Simulation summary

| compound | symmetry | system | theory | remark | result |
|---|---|---|---|---|---|
| CoNiAl₂ | P4/mmm | at 16 gigapascals | MEAM (force field) | doubtful: it relaxed to a cell whose proportions differ from the given one's by over 8%; without LO-TO splitting | maximum zone-center phonon frequency (no LO-TO splitting) 497 1/cm |
| CdPbO2 | P4mm | - | DFT-PBE | - | theoretical band gap Eg 1.47 eV |
| WS | P-6m2 | - | DFT (LDA) | - | mean density of states in a window of roughly ±0.2 eV centred on EF 0.815 states/eV per atom; mean Fermi velocity ⟨vF⟩ 6.021 10⁵ m/s |
| Rh₂CdSn | Fm-3m | - | AM05 | - | cell volume per atom 16.0 Å3/atom |